Computed values

gas-phase abstraction reaction of Al(C2H5)3 with NH2 to give Al(CH3CH)(C2H5)2 and NH3 | ωB97M-V//ωB97X-D3(BJ) | Eckart-barrier tunneling enhancement factor at the highest saddle point at 100 °C 1 | Eckart-barrier tunneling enhancement factor at the highest saddle point at 200 °C 1 | Eckart-barrier tunneling enhancement factor at the highest saddle point at 300 °C 1 | Eckart-barrier tunneling enhancement factor at the highest saddle point at 400 °C 1
Ta(CH3)3Cl2(ads) → Ta(CH2)(CH3)2Cl2(ads) + H(ads) on Si-terminated TaSi2(10-12) at an H precoverage of 13.8 nm⁻², supercell area of 1.53 nm² | harmonic transition-state theory on rev-vdW-DF2 (remark: this method missed its lab check on clean surfaces' barriers; the surface itself rearranges; may be too fast, as any rise to the separated fragments isn't counted) | decadic logarithm of the forward rate coefficient in s⁻¹ at 200 °C -6.8 | decadic logarithm of the forward rate coefficient in s⁻¹ at 300 °C -3.6 | decadic logarithm of the forward rate coefficient in s⁻¹ at 400 °C -1.3 | log10(reaction probability per collision from the gas) at 300 °C, site blocking by the layer ignored -16.4
the reaction Co(Me-amd)2* → Co(Me-amd)* + Me-amd* on Co/Si-terminated CoSi(100) precovered with 6.4 Cl per nm², 1.56 nm² cell, Me-amd: N,N'-dimethylacetamidinate | RPBE//rev-vdW-DF2 (remark: the barrier may be far too high, as the path may not begin at the reactant's lowest pose; no saddle, and the path may rise further; DFT didn't follow the whole path) | apparent barrier along the proposed path, referenced to the gas-phase reactant 2.11 eV
gaseous SiF3(NHtBu), name: (tert-butylamino)trifluorosilane | binary-encounter-Bethe (BEB) theory on Hartree-Fock orbitals with an ωB97M-V threshold (remark: this method missed its lab check) | maximum total ionisation cross section by electron impact 16.5 Å²
a-SiO2 slab carrying 1.4 free OH per nm² of surface, etch step (*O)2SiF2 + HF(g) → (*O)SiF3 + *OH (HF breaking the Si-O back bond, with a neighbouring group of the surface as the proton's relay; once the site has reacted with 1 HF), at the silicon atom that originally has 1.58 and 1.58 Å Si-F bonds and 1.59 and 1.60 Å Si-O bonds, losing the 1.60 Å bond, 1.45 nm² per cell | HSE06-D3(BJ)//r2SCAN+rVV10 with a CCSD(T) cluster correction (remark: not checked against measurements; one patch of a glass that a learned potential made; one site of one small amorphous model; other bonds change too; the surface is metastable, as it has a lower form) | reaction energy from separated reactants to product 0.05 eV
organosilicate glass (SiCOH) with one methyl group to three Si (modelled as Si30C10O55H30), reaction Si-O + H2S → Si-SH + H-O of one molecule with one Si-O bond, lowest found in a search over such bonds | PBE0-D3(BJ) on r2SCAN+rVV10 geometries (remark: the same calculation in r2SCAN+rVV10 missed its lab check on reaction energies; the glass is a bond-switching model) | overall reaction energy from the free gas molecule and guest-free glass to the product (negative if downhill) -0.14 eV
Y-doped polar orthorhombic HfO2 (Pca2₁) with Y on 12.5% of cation sites, compensating vacancies on 3.12% of O sites, and the dopants filling adjacent cation planes normal to b in turn, homogeneous switching, Pca2_1 → Pbcm → Pca2_1 with O crossing the cation planes, stress-free Hf28Y4O62 cell | r2SCAN+rVV10 | anion switching displacement relative to the cations (mean) 0.748 angstrom | average dynamical charge per anion along the switching path -2.01 e
Ru(acac)3 adsorbed on Al-terminated RuAl(100) precovered with 14.9 Al per nm², 1.61 nm² cell, acac: acetylacetonate | rev-vdW-DF2 (remark: the layer is metastable) | adsorption-induced work function change -0.94 eV | highest adsorbate normal-mode frequency (harmonic approximation) 3095 1/cm
vitreous TiSi2O6, reaction Si-O + H2O → Si-OH + H-O of one molecule with one Si-O bond, attack on the Si of one SiO4 unit, at a 1.64 Å bond selected for a low-lying product, leaving O shared by 1 Si and 1 Ti at an angle of 140° | r2SCAN+rVV10 (remark: a learned potential made the glass) | zero-point correction to ETS, with the free gas and the empty glass as reference 0.07 eV | zero-point contribution to the energy of reaction (referenced to the isolated molecule and pristine glass) 0.08 eV
pristine Ir(111), C atom (bonded to N and 3 C) of intact adsorbed Ta(NtBu)(NEt2)3, adsorption density 0.63 nm⁻² | r2SCAN ΔSCF on r2SCAN+rVV10 geometries (remark: its lab check passed, but had no case like this) | EB(C 1s) (EF = 0, calibrated to one experimental line) 285.78 eV
a Ge dangling bond (backed by two Si and one Ge) near the interface of SiO2 on relaxed Si0.25Ge0.75(001), 0.9 Å into the Si0.25Ge0.75 from interface 1, total charge 0, reaction: Ge• + H2O → Ge-OH + H | r2SCAN+rVV10 (remark: one path at one site in one model; the released atom ends up bonded, not free; the products have a lower arrangement; not checked against measurements) | ΔEFS vs. DB⁰ + H2O(g) 0.13 eV
Ga diffusion in bulk Rh | DFT (r2SCAN) (remark: this method missed its lab check) | relative energy of substitutional Ga, referenced to the most stable Ga state there 0.00 eV | energy of the Ga_Rh–V_Rh pair relative to the most stable Ga state there 1.72 eV
single interstitial Y atom in a-ZrO2, defect charge +3, EF at mid-gap, mean over cells (lowest-energy site in each) | DFT (r2SCAN) (remark: not checked against measurements; a learned potential made the glass) | heat of solution relative to bulk Y -6.38 eV | solution energy relative to a free Y atom -10.49 eV
Ni(iPr-amd)2* → Ni(CH3CH(CH3)NC(CH3)NC(CH3)CH3)(iPr-amd)* + H* on Al/Ni-terminated NiAl(110) at a CH3 precoverage of 7.3 nm⁻², 1.64 nm² cell, iPr-amd: N,N'-diisopropylacetamidinate | RPBE//rev-vdW-DF2 (remark: it binds differently on the clean surface) | change in transition-state energy from the clean surface, with both energies relative to the gas 0.42 eV
the reaction Ru(EtCp)(dmpd)* → Ru(CH3C(CH)CHC(CH2)CH3)(EtCp)* + H* on Ru(10-15) precovered with 5.9 O per nm², 1.69 nm² cell, dmpd: 2,4-dimethylpentadienyl | RPBE//rev-vdW-DF2 (remark: the layer rearranges into a higher form than its reference, and a lower one may exist; the search may have missed a lower arrangement of the layer) | activation energy from the adsorbed reactant 0.51 eV | apparent activation energy relative to the gas-phase reactant 0.15 eV | change in transition-state energy from the clean surface, with both energies relative to the gas 1.32 eV
2×1-reconstructed silicon (100) surface with each dimer capped by one OH and one H, every OH at the same end along the row, reaction O-H* + Ta(NMe2)5 → O-Ta(NMe2)4* + HNMe2 (first ligand exchange), cell area 1.18 nm² | r2SCAN+rVV10 (remark: its k-points omit Γ, so the gap may be too wide) | ε_HOMO of the starting slab relative to the vacuum level -4.93 eV | E_LUMO of the slab vs. vacuum (before the step) -3.39 eV | position of the slab's highest filled level on the vacuum scale following the reaction and release of any volatile product -4.40 eV
hydroxylated monoclinic HfO2(-111), with 2.3 terminal OH and 2.3 bridging OH per nm², reaction O-H* + Sb(OEt)3 → O-Sb(OEt)2* + EtOH (first ligand exchange), 1.31 nm² cell | rev-vdW-DF2//r2SCAN+rVV10 (remark: r2SCAN+rVV10 missed its lab check on barriers; crowded by its periodic images; other bonds change too; the saddle may be that of another motion) | activation barrier relative to the adsorbed state 0.53 eV | transition state energy with respect to the isolated reactants -1.55 eV | barrier for the back reaction of the adsorbed products 0.33 eV
β-Ga2O3 (space group C2/m), Zn on Ga's site next to Zr on Ga's site, in its lowest form at each charge | DFT (r2SCAN) (remark: its two charges lie on unlike sites or axes; not checked against measurements) | charge-state transition level (+/0) referenced to the VBM 0.00 eV | pressure coefficient of ε(+1/0) − EV 5 meV/GPa | pressure coefficient of EC − ε(+1/0) 40 meV/GPa
bare Ag(111) surface, band of the rock of CH3 bonded to N (mixed with the antisymmetric N-C stretch of CH3 bonded to N; the 3rd highest in wavenumber of 3 such; one mode per cell) at the reacting site after the step SiMe3(NMe2) → SiMe3* + NMe2*, 1.2 nm² surface cell | r2SCAN+rVV10 (remark: the product may have lower forms) | weight of the assigned motion in the band 55 %
polar orthorhombic (Pca21) ZrO2 with Sr on 3.12% of the cation sites, compensating vacancies on 1.56% of the O sites and uncompensated vacancies on 1.56% of the O sites, stress-free, one quasi-random Zr31SrO62 cell | DFT (LDA) (remark: not checked against measurements) | a-axis length 5.217 angstrom | b lattice parameter 5.017 angstrom | cell length c 5.048 angstrom
a-In-Zn-O (cation ratio In:Zn = 5:1), O atom (bonded to 4 In; 3.03 Å from the defect) at an O vacancy (charge +2; the missing O was bonded to 4 In; nearest metals In at 2.4 Å, In at 2.4 Å, In at 2.5 Å, In at 2.6 Å and Zn at 3.7 Å) | HSE06 on r2SCAN geometries (remark: such values missed their lab check; a learned potential made the glass) | NQCC C_Q for ¹⁷O 3.43 MHz
non-crystalline HfO2 layer over a non-crystalline In3GaZn2O8 underlayer, Zn atom (bonded to 4 O at 1.89 to 1.98 Å; 3.9 Å from the defect's centre; 0.3 Å into the amorphous In3GaZn2O8 from the interface) at interstitial O (charge 0; 0.4 Å into the amorphous In3GaZn2O8 from the interface) in a stack | r2SCAN ΔSCF on HSE06 geometries (remark: atoms' shifts narrowly missed their lab check; one small model of the interface) | Zn 2p core-level shift with respect to the mean binding energy in the interior of a-In3GaZn2O8 without the defect -0.05 eV
Ti substituting for Si at the (101) twin boundary in MnP-type NiSi, one solute atom per 1.01 nm² | RPBE (remark: not checked against measurements) | impurity segregation energy at the most favourable site with respect to a substitutional lattice site in bulk NiSi (negative = exothermic) -0.91 eV
Si3N4 on polar-face Al0.25Ga0.75N, N dangling bond (backed by two Si and one Al) (charge 0; spin moment 1 μB; 1.1 Å into the amorphous Si3N4 from the interface at the metal face (0001) of Al0.25Ga0.75N; nearest its centre are N at 0.0 Å, Si at 1.7 Å and Si at 1.8 Å) in a stack | PBEsol on HSE06 geometries (remark: atoms' shifts narrowly missed their lab check; one small model of the interface; the carrier is trapped on other atoms nearby) | initial-state Al 2p XPS shift produced by the defect at a single atomic site 3.2 Å from its center -0.04 eV | initial-state Si 2p XPS shift produced by the defect at a single atomic site 3.3 Å from its center -0.09 eV | initial-state N 1s XPS shift produced by the defect at a single atomic site 3.5 Å from its center -0.10 eV | initial-state Ga 2p XPS shift produced by the defect at a single atomic site 3.6 Å from its center -0.05 eV